{"compound": "O vacancy close to the Si(001)/SiO2 interface", "system": "0.0 Å into the Si from interface 1, total charge 0, reaction: Si-Si + NH3 → Si-NH2 + H-Si", "method": "r2SCAN+rVV10", "remark": "one path at one site in one model; the bonds that change differ from those named; may include a change elsewhere in the stack; not checked against measurements", "energy of the initial state relative to the neutral site alone and NH3 in the gas [eV]": -0.54, "energy of the final state relative to the neutral site alone and NH3 in the gas [eV]": 0.06}